Computed values

Calculations on Te_O in baddeleyite-type HfO2 (at the O site with 4 Hf neighbors (average distance 2.20 Å), spin moment 0 μB in the +6 charge state and 1 μB in the +5 charge state) with r²SCAN (remark: it has rearranged away from the named sites; one charge is never the lowest (negative U); an unsure charge correction; the host also self-traps holes; such energies were too low in their lab check) yield a vertical absorption energy for exciting a valence band electron to the defect at charge +6 of 2.88 eV.
With HSE, we obtain for Nb_Si in beta-Si3N4 (total magnetization (μB): 1 for q = -2, 0 for q = -3) (remark: one charge is never the lowest (negative U); such energies were too low in their lab check) an E_opt (vertical), electron photoionization to the conduction band from charge -3 of 1.99 eV and an Eem for hole capture at q = -3 (vertical, if radiative) of 3.77 eV.
Calculations on Co on Hf's site in HfZrO4 [Pc] (net spin 5 μB at charge 0 and 4 μB at charge -1) with HSE (remark: the same atoms are lower as another defect; the host also self-traps holes; such energies were too low in their lab check) yield a vertical absorption energy for exciting a valence band electron to the defect at charge 0 of 2.17 eV.
With HISS, we obtain for Va_Si-Li_i in Si-I (total magnetization (μB): 2 for q = -1, 1 for q = -2) (remark: the spin is unsure; such values missed their lab check) an E_opt (vertical), electron photoionization to the conduction band from charge -2 of 0.38 eV and an Eem for hole capture at q = -2 (vertical, if radiative) of 1.04 eV.
With HSE, we obtain for Co_i in α-Al2O3 [R-3c] (total magnetization (μB): 0 for q = -1, 1 for q = -2) (remark: a lower electronic state was found; such energies were too low in their lab check) an E_opt (vertical), electron photoionization to the conduction band from charge -2 of 3.55 eV and an Eem for hole capture at q = -2 (vertical, if radiative) of 4.56 eV.
Calculations on Os on Si's site in α-quartz SiO2 [P3221] (net spin 2 μB at charge -2 and 3 μB at charge -3) with HISS (remark: a lower electronic state was found; an unsure charge correction; such values missed their lab check) yield an E_opt (vertical), electron photoionization to the conduction band from charge -3 of 2.63 eV and an Eem for hole capture at q = -3 (vertical, if radiative) of 6.35 eV.
Calculations on S on C's site in 4H-SiC [P63mc] (on the hexagonal site of C, net spin 1 μB at charge +1 and 0 μB at charge 0) with HISS (remark: such values missed their lab check) yield an E_opt (vertical), electron photoionization to the conduction band from charge 0 of 1.18 eV, an Eem for hole capture at q = 0 (vertical, if radiative) of 2.50 eV and a vertical absorption energy for exciting a valence band electron to the defect at charge +1 of 3.64 eV.
With HSE, we obtain for Hg_Zr in monoclinic ZrO2 [P21/c] (total magnetization (μB): 1 for q = -3, 0 for q = -4) (remark: one charge is never the lowest (negative U); it has rearranged away from the named sites; such energies were too low in their lab check) an E_opt (vertical), electron photoionization to the conduction band from charge -4 of 2.86 eV.